Calculated properties

- AuCuRb$_{2}$C$_{4}$ in No. 47, at 1 GPa: GW (G0W0@HSE06) calculated smallest valence-to-conduction band gap at the same k-point 3.567 eV
- ZrScN$_{2}$ in No. 123, uniaxial strain ε = -0.5% along [110]: optPBE-vdW average DOS within approximately ±0.2 eV of the Fermi level 0.230 states/eV per atom, average band velocity magnitude at E$_{F}$ 8.443 10⁵ m/s, elastic strain energy 0.450 meV/atom, applied uniaxial stress (σ > 0 for tension) -2.240 GPa
- CuCd2GaTe4 in I-4: PET-MAD-S 1.6 (machine-learned potential) (remark: without LO-TO splitting) maximum zone-center phonon frequency (no LO-TO splitting) 198 cm⁻¹
- Ca2La2Rh in P4/mmm: PBEsol (remark: doubtful) c-axis resistivity scaling figure of merit (ρ$_{0λ}$) 23.15 10⁻¹⁶ Ω m²
- In5PSb4 in Imm2: PBEsol Debye characteristic temperature from elastic data 207.7 K
- cyanogen in No. 61, at 2 GPa: r²SCAN+D3(BJ) min. optical phonon freq. at Γ (imag. as negative) 68.17 cm⁻¹
- HfTaWMo in Pm: r2SCAN average DOS within approximately ±0.2 eV of the Fermi level 0.917 states/eV per atom, average band velocity magnitude at E$_{F}$ 4.430 10⁵ m/s, ħω_p (directional average) 6.174 eV, orientationally averaged ρλ figure of merit 7.304 10⁻¹⁶ Ω m²
- NbNa$_{3}$Se$_{4}$ in No. 217: HSE06 electron effective mass 0.93 m_e